PbCdAgNaO4 (space group #82) by r2SCAN => E_form -0.94 eV per atom